- bare Cu(100), reaction [C4H9S]* + HfCl4 → Cl* + [C4H9S]HfCl3 at a full inhibitor layer of butanethiol (bound by BuSH → C4H9S* + ½ H2; 5.9 per nm²), less one molecule per cell,, 1.01 nm² cell: r2SCAN+rVV10 (remark: the reference layer relaxed to a lower form) Hf–S distance between the reacting atoms in the transition state 2.47 Å, Hf–Cl distance between the reacting atoms in the transition state 3.74 Å, Cl–Cu distance between the reacting atoms in the transition state 2.26 Å
- bare CoSi2(111), ending in a Si-Co-Si trilayer, MoO2Cl2 adsorbed on a full inhibitor layer of aniline (bound by aniline → C6H6N* + H*; 3.6 per nm²), 1.10 nm² cell: rev-vdW-DF2//r2SCAN+rVV10 (remark: not checked against measurements) molecular ΔE_ads (negative for binding) -0.52 eV
- low-cristobalite SiO₂(101) carrying 4.9 single (non-geminal) silanols per nm², reaction Ru(tmm)(CO)3 → Ru(tmm)(CO)2* + CO (Ru(tmm)(CO)3 = tricarbonyl(trimethylenemethane)ruthenium) at a full inhibitor layer of (dimethylamino)trimethylsilane (bound by SiMe3(NMe2) + H* → SiC3H9* + C2H7N; 2.5 per nm²), 1.63 nm² cell, gas at 10 Pa: transition-state theory on r2SCAN+rVV10 (remark: not checked against measurements; with estimated vibrations) Arrhenius activation energy of the reaction from the adsorbed state at 250 °C 2.51 eV, log10 of the attempt frequency for reaction from the adsorbed state in s⁻¹ at 250 °C 13.7, log10 of the rate constant from the adsorbed state in s⁻¹ at 250 °C -10.5, common logarithm of the rate coefficient for the reverse process (per second) at 250 °C 9.2, log10 of the reactive sticking probability at 250 °C -24.6
- amorphous WO3 with 4.1 OH per nm² (a model of tungsten's native oxide), MoO2Cl2 adsorbed on a full inhibitor layer of butylphosphonic acid (bound by BuPO3H2 + OH* → PC4H10O3* + H2O; 1.4 per nm²), less one molecule per cell,, 1.46 nm² cell: transition-state theory on optB88-vdW//r2SCAN+rVV10 (remark: not checked against measurements; one patch of a glass that a learned potential made; with estimated vibrations) Arrhenius E_a for molecular desorption at 400 °C 0.83 eV, base-10 logarithm of the rate constant for desorption of the intact molecule in s⁻¹ at 250 °C 9.8, base-10 logarithm of the rate constant for desorption of the intact molecule in s⁻¹ at 400 °C 11.6, base-10 logarithm of the rate constant for desorption of the intact molecule in s⁻¹ at 550 °C 12.8
- clean Ru(0001) surface, reaction [C2H5S2]* + Ru(tmm)(CO)3 → [C2H5S2]Ru(tmm)(CO)2* + CO (Ru(tmm)(CO)3 = tricarbonyl(trimethylenemethane)ruthenium) at a full inhibitor layer of 1,2-ethanedithiol (bound by ethanedithiol → C2H5S2* + ½ H2; 3.2 per nm²), 1.57 nm² cell, gas at 10 Pa: transition-state theory on rev-vdW-DF2//r2SCAN+rVV10 (remark: not checked against measurements; a spectator ligand has slipped on or left its metal; from a constrained structure, not a true saddle; the top may be a constrained point on the way into the layer; with estimated vibrations) lg(r_net / s⁻¹) per site, competing pathways excluded, T = 150 °C -14.7, lg(r_net / s⁻¹) per site, competing pathways excluded, T = 250 °C -12.2, lg(r_net / s⁻¹) per site, competing pathways excluded, T = 350 °C -10.5
- hydroxylated m-ZrO₂(1̄11) with 4.5 bridging OH/nm², reaction [C4H8O]H* + MoCl5 → [C4H8O]MoCl4* + HCl at a full inhibitor layer of butanal (bound by butanal + H* → C4H9O*; 3.0 per nm²), less one molecule per cell,, 1.33 nm² cell, gas at 10 Pa: transition-state theory on rev-vdW-DF2//r2SCAN+rVV10 (remark: not checked against measurements; other bonds change too; with estimated vibrations) lg(r_net / s⁻¹) per site, competing pathways excluded, T = 250 °C 4.1, lg(r_net / s⁻¹) per site, competing pathways excluded, T = 400 °C 4.1, lg(r_net / s⁻¹) per site, competing pathways excluded, T = 550 °C 3.8
- bare NiAl(110), reaction Ru(EtCp)2 → C14H17Ru* + H* (by C-H scission; Ru(EtCp)2 = bis(ethylcyclopentadienyl)ruthenium) at a full inhibitor layer of butanethiol (bound by BuSH → C4H9S* + ½ H2; 6.5 per nm²), 0.92 nm² cell: r2SCAN+rVV10 (remark: not checked against measurements; a surface atom is drawn up, over an unknown barrier; an inhibitor lifts off the surface, over an unknown barrier; crowded by its periodic images; from a constrained structure, not a true saddle; includes a rearrangement of the surface; its electronic state is in doubt) surface reaction barrier starting from the adsorbed state 3.53 eV
- non-crystalline HfO₂ with an areal fluorine density of 6.7 atoms nm⁻², MoO2Cl2 adsorbed on a full inhibitor layer of (dimethylamino)trimethylsilane (bound by SiMe3(NMe2) + F* → C2H6N* + SiC3H9F; 2.5 per nm²), 1.19 nm² cell: transition-state theory on ωB97M-V//r2SCAN+rVV10 (remark: not checked against measurements; one patch of a glass that a learned potential made; the slab has a lower form; with estimated vibrations) Arrhenius E_a for molecular desorption at 400 °C 1.20 eV, base-10 logarithm of the rate constant for desorption of the intact molecule in s⁻¹ at 250 °C 6.4, base-10 logarithm of the rate constant for desorption of the intact molecule in s⁻¹ at 400 °C 9.0, base-10 logarithm of the rate constant for desorption of the intact molecule in s⁻¹ at 550 °C 10.6
- a-Si₃N₄ with 4.3 F/nm² and 4.3 NH/nm², reaction N-H* + RuCp2 → N-Ru(C5H5)* + CpH (RuCp2 = bis(cyclopentadienyl)ruthenium), 1.16 nm² cell, gas at 10 Pa: transition-state theory on ωB97M-V//r2SCAN+rVV10 (remark: not checked against measurements; its edge-sharing tetrahedra may be unusually reactive; one patch of a glass that a learned potential made; the slab has a lower form) Arrhenius activation energy for desorption of the gaseous product at 250 °C 1.57 eV, log10 of the desorption rate constant of the gaseous product in s⁻¹ at 250 °C 4.1
- clean (100)-oriented TiN surface, reaction MoO2(acac)2 → MoO2(acac)* + acac* (MoO2(acac)2 = bis(acetylacetonato)dioxomolybdenum), 1.78 nm² cell, gas at 10 Pa: transition-state theory on rev-vdW-DF2//r2SCAN+rVV10 (remark: this method missed its lab check on sticking probabilities; a higher saddle may lie on the way; crowded by its periodic images; the adsorbed molecule has a nearly broken bond; the saddle may be that of another motion) log10 of the rate constant from the adsorbed state in s⁻¹ at 250 °C 4.8
- clean Ir(111) surface, MoCl5 adsorbed on a full inhibitor layer of (dimethylamino)trimethylsilane (bound by SiMe3(NMe2) → SiC5H14N* + ½ H2; 1.9 per nm²), less one molecule per cell,, 1.59 nm² cell: r2SCAN+rVV10 (remark: not checked against measurements) molecular ΔE_ads (negative for binding) -4.37 eV
- clean W(110) surface, reaction [C4H9S]* + Mo(MeCp)(CO)2(NO) → MeCp* + [C4H9S]Mo(CO)2(NO) (Mo(MeCp)(CO)2(NO) = dicarbonyl(methylcyclopentadienyl)(nitrosyl)molybdenum) at a full inhibitor layer of butanethiol (bound by BuSH → C4H9S* + ½ H2; 6.1 per nm²), less one molecule per cell,, 1.48 nm² cell, gas at 10 Pa: transition-state theory on rev-vdW-DF2//r2SCAN+rVV10 (remark: not checked against measurements; from a constrained structure, not a true saddle; the final products' energy is unknown; the reference layer relaxed to a lower form; with estimated vibrations) lg(r_net / s⁻¹) per site, competing pathways excluded, T = 150 °C -37.8, lg(r_net / s⁻¹) per site, competing pathways excluded, T = 250 °C -31.6, lg(r_net / s⁻¹) per site, competing pathways excluded, T = 350 °C -27.3
- amorphous Al₂O₃ with 7.2 OH per 100 Å² of surface, reaction O-[C5H10F3Si]* + MoO2Cl2 → O-MoO2Cl* + [C5H10F3Si]Cl at a full inhibitor layer of (dimethylamino)dimethyl(3,3,3-trifluoropropyl)silane (bound by SiMe2(C2H4CF3)(NMe2) + H* → SiC5H10F3* + C2H7N; 1.8 per nm²), less one molecule per cell,, 1.11 nm² cell, gas at 10 Pa: transition-state theory on rev-vdW-DF2//r2SCAN+rVV10 (remark: not checked against measurements; one patch of a glass that a learned potential made; the slab has a lower form; with estimated vibrations) log10 of the rate constant from the adsorbed state in s⁻¹ at 400 °C 0.9
- bare Mo(110), reaction [C4H9S]* + MoF6 → F* + [C4H9S]MoF5* at a full inhibitor layer of butanethiol (bound by BuSH → C4H9S* + ½ H2; 5.9 per nm²), 1.54 nm² cell, gas at 10 Pa: transition-state theory on rev-vdW-DF2//r2SCAN+rVV10 (remark: not checked against measurements; each molecule is taken to wait as the bound ion; from a constrained structure, not a true saddle; the adsorbed precursor is ionized, so this holds only at about one per cell; the top may be a constrained point on the way into the layer; with estimated vibrations) log10 of the rate constant from the adsorbed state in s⁻¹ at 400 °C -3.0
- wurtzite CoO(0001) with 5.7 bridging OH per nm² (a model of native cobalt oxide), reaction SiMe2(NMe2)2 → SiMe2(NMe2)* + NMe2* (SiMe2(NMe2)2 = bis(dimethylamino)dimethylsilane), 1.40 nm² cell, gas at 10 Pa: transition-state theory on optB88-vdW//r2SCAN+rVV10 (remark: r2SCAN+rVV10 missed its lab check on sticking probabilities; includes a rearrangement of the surface; this method nearly closes the oxide's gap) Arrhenius activation energy of the reaction from the adsorbed state at 250 °C 0.68 eV, log10 of the rate constant from the adsorbed state in s⁻¹ at 250 °C 8.3, log10(forward TOF / s⁻¹) at 250 °C, without the back reaction -1.1
- OH-terminated a-TiO₂ (4.1 groups/nm²) following O–H* + Mo[N(CH3)2]4(g) → O–Mo[N(CH3)2]3* + HN(CH3)2(g), reaction Mo(NMe2)3* + H2 → MoH(NMe2)2* + HNMe2, 1.46 nm² cell: r2SCAN+rVV10 (remark: not checked against measurements; one patch of a glass that a learned potential made; the precursor's own reaction is doubtful) final-state energy with products adsorbed, relative to reactants at infinite separation -0.10 eV, ΔE, separated reactants → separated products, annealed surface 0.98 eV
- bare Pt(111), reaction Hf(OiPr)4 → Hf(OiPr)3* + OiPr* (Hf(OiPr)4 = tetraisopropoxohafnium), 1.67 nm² cell: r2SCAN+rVV10 (remark: the saddle may be that of another motion) q_B(reacting Pt, TS) from Bader charge analysis 0.26 e, q_B(reacting Hf, TS) from Bader charge analysis 2.50 e, q_B(reacting O, TS) from Bader charge analysis -1.01 e